Ga2Pd in #225 by MACE-MPA-0 (machine-learned potential) => enthalpy of formation -0.45 eV/atom
Ge3Mg2O8 in #12 by DFT-PBEsol => enthalpy of formation -2.09 eV/atom
Sn4O2F2IBr in Cmm2 by DFT-r2SCAN => enthalpy of formation -1.49 eV/atom
AlGa2Na3O6 in #12 by DFT (LDA) (remark: doubtful: it includes the strain energy of another functional's geometry) => enthalpy of formation -2.42 eV/atom
K2HgBr4 in C2/m by r2SCAN+D3(BJ)-ATM (remark: doubtful: it includes the strain energy of another functional's geometry) => enthalpy of formation -1.52 eV/atom; vs experimental value: K2HgBr4 (phase not stated): formation enthalpy -963.6 kJ/mol
Mg6O7Zn in #71 by vdW-DF-C09 (remark: doubtful: it includes the strain energy of another functional's geometry) => enthalpy of formation -2.89 eV/atom
AgHfIrSc in #216 by mBEEF => enthalpy of formation -0.60 eV/atom
CuInNi2 in #123 by DFT-r2SCAN => enthalpy of formation -0.05 eV/atom
yttrium orthoaluminate (YAlO3) in #185 by r2SCAN+D3(BJ)-ATM (remark: doubtful: it includes the strain energy of another functional's geometry) => enthalpy of formation -3.58 eV/atom; vs experimental value: YAlO3 (perovskite, Pnma): formation enthalpy -1813.4 kJ/mol (298 K)
Al2GaInZn in #107 by DFT-r2SCAN => enthalpy of formation 0.06 eV/atom
Pd2ReTi3 in #123 by PET-OMat-S (machine-learned potential) => enthalpy of formation -0.53 eV/atom
HfAu2Mg in P4/mmm by r2SCAN-L => enthalpy of formation -0.47 eV/atom
ordered Zr0.5Ti0.5Al3 in #123 by MACE-MPA-0 (machine-learned potential) => enthalpy of formation -0.43 eV/atom
AgRuGa in Pmmm by SOGGA => enthalpy of formation 0.19 eV/atom
Au7Si in #225 by vdW-DF-cx => enthalpy of formation 0.07 eV/atom
C3Ge3Pb2 in #42 by DFT-PBEsol => enthalpy of formation 0.96 eV/atom